Computed values

| compound | system | theory | remark | result |
|---|---|---|---|---|
| amorphous indium-zinc oxide (1:1 In:Zn) | Zn atom (with a share of the trapped electrons; neighbours O at 1.99, 2.01 and 2.05 Å; nearest metal Zn at 2.64 Å; 1.55 Å from the defect) at an O vacancy (charge 0; the missing O was bonded to 1 In and 3 Zn; nearest metals Zn at 1.5 Å, Zn at 1.7 Å, Zn at 1.7 Å, Zn at 2.7 Å and In at 3.0 Å) | HSE06 ΔSCF on r2SCAN geometries | not checked against measurements; a learned potential made the glass; it may ionize in a larger cell; includes a lasting rearrangement of the glass | core-level Zn 2p binding-energy shift (relative to its element's mean in the defect-free film) -0.10 eV |
| bond scission in a free Zr(GeH3)Cl3 molecule to form ZrCl3 and GeH3 | - | r2SCAN-D4//ωB97X-D3(BJ) | not checked against measurements | bond dissociation energy at 0 K 2.28 eV |